DFT results

compound, symmetry, case, method, remark, result
Be1 Pd2, I4/mmm, -, r2SCAN + SOC + Boltzmann transport, the same calculation in r2SCAN missed its lab check, phonon-limited resistivity at 295 K (along a) 2.97 μΩ cm; phonon-limited resistivity at 295 K (along c) 4.84 μΩ cm; phonon-limited resistivity at 295 K (averaged over directions) 3.41 μΩ cm
Cs, Fm-3m, -, RPBE + Boltzmann transport with electron-phonon scattering, -, "phonon-limited resistivity at 295 K 24.1 μΩ cm; electron mean free path at 295 K, as ρλ over the phonon-limited resistivity 13.7 nm"
Mo1 Pt2, Immm, "axes labelled in order of increasing length, a to c", PBEsol + Boltzmann transport with electron-phonon scattering, the same calculation in r2SCAN missed its lab check; the lattice has imaginary phonons at 295 K in one or more functionals, "phonon-limited resistivity at 295 K (along a) 8.66 μΩ cm; phonon-limited resistivity at 295 K (along b) 16.6 μΩ cm; phonon-limited resistivity at 295 K (along c) 24.2 μΩ cm; phonon-limited resistivity at 295 K (from the conductivity's mean over directions) 13.8 μΩ cm; electron mean free path at 295 K, as ρλ over the phonon-limited resistivity 6.06 nm"
B2 IrAl, Pm-3m, -, PBEsol + Boltzmann transport, the same calculation in r2SCAN missed its lab check, phonon-limited resistivity at 295 K 3.23 μΩ cm; phonon-limited resistivity at 373 K 4.24 μΩ cm; phonon-limited resistivity at 673 K 7.82 μΩ cm
Hf2Cd, I4/mmm, -, PBEsol + Boltzmann transport with electron-phonon scattering, the same calculation in r2SCAN missed its lab check, "phonon-limited resistivity at 295 K (along a) 29.9 μΩ cm; phonon-limited resistivity at 295 K (along c) 39.5 μΩ cm; phonon-limited resistivity at 295 K (from the conductivity's mean over directions) 32.5 μΩ cm; electron mean free path at 295 K, as ρλ over the phonon-limited resistivity 4.68 nm"
L12 HfIr3, -, -, PBEsol + Boltzmann transport with electron-phonon scattering, the same calculation in r2SCAN missed its lab check, "phonon-limited resistivity at 295 K 10.7 μΩ cm; electron mean free path at 295 K, as ρλ over the phonon-limited resistivity 7.32 nm"
AlB2-type LuB2, -, -, r2SCAN + Boltzmann transport with electron-phonon scattering, this method missed its lab check, "phonon-limited resistivity at 295 K (along a) 9.83 μΩ cm; phonon-limited resistivity at 295 K (along c) 10.0 μΩ cm; phonon-limited resistivity at 295 K (from the conductivity's mean over directions) 9.90 μΩ cm; electron mean free path at 295 K, as ρλ over the phonon-limited resistivity 11.1 nm"
L10 NiZn, -, -, RPBE + Boltzmann transport with electron-phonon scattering, the same calculation in r2SCAN missed its lab check, "phonon-limited resistivity at 295 K (along a) 5.72 μΩ cm; phonon-limited resistivity at 295 K (along c) 2.77 μΩ cm; phonon-limited resistivity at 295 K (from the conductivity's mean over directions) 4.22 μΩ cm; electron mean free path at 295 K, as ρλ over the phonon-limited resistivity 24.2 nm"
D022 Al3V, -, "tetragonal D0_22-ordered, space group I4/mmm (No. 139)", PBEsol + Boltzmann transport, the same calculation in r2SCAN missed its lab check, phonon-limited resistivity at 295 K (along a) 36.1 μΩ cm; phonon-limited resistivity at 295 K (along c) 25.2 μΩ cm; phonon-limited resistivity at 295 K (averaged over directions) 31.6 μΩ cm
Ge1 Ni1 Pt2, Fmmm, "axes labelled in order of increasing length, a to c", r2SCAN + Boltzmann transport with electron-phonon scattering, this method missed its lab check; may not be converged, "phonon-limited resistivity at 295 K (along a) 52.8 μΩ cm; phonon-limited resistivity at 295 K (along b) 43.5 μΩ cm; phonon-limited resistivity at 295 K (along c) 50.4 μΩ cm; phonon-limited resistivity at 295 K (from the conductivity's mean over directions) 48.5 μΩ cm; electron mean free path at 295 K, as ρλ over the phonon-limited resistivity 9.71 nm"
C15 HfNi2, Fd-3m, -, r2SCAN + Boltzmann transport with electron-phonon scattering, this method missed its lab check, "phonon-limited resistivity at 295 K 57.1 μΩ cm; electron mean free path at 295 K, as ρλ over the phonon-limited resistivity 2.73 nm"
Au2 Y1, I4/mmm, -, RPBE + Boltzmann transport, the same calculation in r2SCAN missed its lab check, phonon-limited resistivity at 295 K (along a) 13.2 μΩ cm; phonon-limited resistivity at 295 K (along c) 9.49 μΩ cm; phonon-limited resistivity at 295 K (averaged over directions) 11.7 μΩ cm
B1 Pd2, Pnnm, -, PBEsol + Boltzmann transport, the same calculation in r2SCAN missed its lab check, phonon-limited resistivity at 295 K (along a) 9.97 μΩ cm; phonon-limited resistivity at 295 K (along b) 7.39 μΩ cm; phonon-limited resistivity at 295 K (along c) 22.7 μΩ cm; phonon-limited resistivity at 295 K (averaged over directions) 10.7 μΩ cm
Ni3 Sn4, C2/m, cell edges ordered b < c < a, r2SCAN + Boltzmann transport with electron-phonon scattering, this method missed its lab check, "phonon-limited resistivity at 295 K (from the conductivity's mean over directions) 13.0 μΩ cm; electron mean free path at 295 K, as ρλ over the phonon-limited resistivity 10.6 nm"
half-Heusler MgNiBi, F-43m, -, r2SCAN + Boltzmann transport with electron-phonon scattering, this method missed its lab check, "phonon-limited resistivity at 295 K 9.95 μΩ cm; electron mean free path at 295 K, as ρλ over the phonon-limited resistivity 11.3 nm"
MgZn2-type ScRu2, -, -, r2SCAN + SOC + Boltzmann transport, the same calculation in r2SCAN missed its lab check; the mean free path is too short for Boltzmann transport to be reliable, phonon-limited resistivity at 295 K (along a) 86.0 μΩ cm; phonon-limited resistivity at 295 K (along c) 49.6 μΩ cm; phonon-limited resistivity at 295 K (averaged over directions) 69.1 μΩ cm
LiPd, P-6m2, -, r2SCAN + Boltzmann transport with electron-phonon scattering, this method missed its lab check, "phonon-limited resistivity at 295 K (along a) 2.28 μΩ cm; phonon-limited resistivity at 295 K (along c) 9.46 μΩ cm; phonon-limited resistivity at 295 K (from the conductivity's mean over directions) 3.05 μΩ cm; electron mean free path at 295 K, as ρλ over the phonon-limited resistivity 38.2 nm"
Al2 Li1 Rh1, Fm-3m, -, PBEsol + Boltzmann transport, the same calculation in r2SCAN missed its lab check, phonon-limited resistivity at 295 K 8.30 μΩ cm; phonon-limited resistivity at 373 K 10.8 μΩ cm; phonon-limited resistivity at 673 K 20.3 μΩ cm
6R-CaSi2, R-3m, -, PBEsol + Boltzmann transport, the same calculation in r2SCAN missed its lab check, phonon-limited resistivity at 295 K (along a) 20.5 μΩ cm; phonon-limited resistivity at 295 K (along c) 27.9 μΩ cm; phonon-limited resistivity at 295 K (averaged over directions) 22.5 μΩ cm
CsCl-type TiOs, -, -, PBEsol + Boltzmann transport with electron-phonon scattering, the same calculation in r2SCAN missed its lab check, "phonon-limited resistivity at 295 K 3.86 μΩ cm; electron mean free path at 295 K, as ρλ over the phonon-limited resistivity 47.1 nm"
Cu1 In1 Pt2, P4/mmm, -, r2SCAN + SOC + Boltzmann transport, the same calculation in r2SCAN missed its lab check, phonon-limited resistivity at 295 K (along a) 10.2 μΩ cm; phonon-limited resistivity at 295 K (along c) 5.87 μΩ cm; phonon-limited resistivity at 295 K (averaged over directions) 8.17 μΩ cm
Cu2 Li1 Si1, Fm-3m, -, PBEsol + Boltzmann transport, the same calculation in r2SCAN missed its lab check, phonon-limited resistivity at 295 K 5.13 μΩ cm; phonon-limited resistivity at 373 K 6.70 μΩ cm; phonon-limited resistivity at 673 K 12.6 μΩ cm
L12 Zr3Al, -, -, PBEsol + Boltzmann transport, the same calculation in r2SCAN missed its lab check, phonon-limited resistivity at 295 K 31.0 μΩ cm; phonon-limited resistivity at 373 K 40.1 μΩ cm; phonon-limited resistivity at 673 K 76.1 μΩ cm
L12 NbZn3, Pm-3m, -, r2SCAN + Boltzmann transport, this method missed its lab check, phonon-limited resistivity at 295 K 11.5 μΩ cm; phonon-limited resistivity at 373 K 14.9 μΩ cm; phonon-limited resistivity at 673 K 27.4 μΩ cm
ScNiC2, P4/nmm, -, r2SCAN + Boltzmann transport with electron-phonon scattering, this method missed its lab check; the phonons aren't converged, "phonon-limited resistivity at 295 K (along a) 32.3 μΩ cm; phonon-limited resistivity at 295 K (along c) 31.7 μΩ cm; phonon-limited resistivity at 295 K (from the conductivity's mean over directions) 32.1 μΩ cm; electron mean free path at 295 K, as ρλ over the phonon-limited resistivity 4.11 nm"
half-Heusler MgNiSb, -, -, r2SCAN + Boltzmann transport with electron-phonon scattering, this method missed its lab check, "phonon-limited resistivity at 295 K 8.57 μΩ cm; electron mean free path at 295 K, as ρλ over the phonon-limited resistivity 12.2 nm"
Re1 Ti1, Pm-3m, -, r2SCAN + SOC + Boltzmann transport, the same calculation in r2SCAN missed its lab check, phonon-limited resistivity at 295 K 6.86 μΩ cm; phonon-limited resistivity at 373 K 9.03 μΩ cm; phonon-limited resistivity at 673 K 17.2 μΩ cm
P1 Pd5 Sn1, P4/mmm, -, r2SCAN + Boltzmann transport with electron-phonon scattering, this method missed its lab check, "phonon-limited resistivity at 295 K (along a) 21.0 μΩ cm; phonon-limited resistivity at 295 K (along c) 17.7 μΩ cm; phonon-limited resistivity at 295 K (from the conductivity's mean over directions) 19.8 μΩ cm; electron mean free path at 295 K, as ρλ over the phonon-limited resistivity 7.22 nm"
CaCu5-type SrCu5, P6/mmm, -, r2SCAN + Boltzmann transport, this method missed its lab check, phonon-limited resistivity at 295 K (along a) 13.6 μΩ cm; phonon-limited resistivity at 295 K (along c) 6.84 μΩ cm; phonon-limited resistivity at 295 K (averaged over directions) 10.2 μΩ cm
Al1 Li2 Rh1, F-43m, -, r2SCAN + Boltzmann transport with electron-phonon scattering, this method missed its lab check, "phonon-limited resistivity at 295 K 7.36 μΩ cm; electron mean free path at 295 K, as ρλ over the phonon-limited resistivity 13.0 nm"
C15 Al2Ca, Fd-3m, -, r2SCAN + Boltzmann transport, this method missed its lab check, phonon-limited resistivity at 295 K 9.91 μΩ cm; phonon-limited resistivity at 373 K 13.0 μΩ cm; phonon-limited resistivity at 673 K 24.9 μΩ cm
L12 VIr3, -, -, r2SCAN + Boltzmann transport with electron-phonon scattering, this method missed its lab check, "phonon-limited resistivity at 295 K 10.7 μΩ cm; electron mean free path at 295 K, as ρλ over the phonon-limited resistivity 9.98 nm"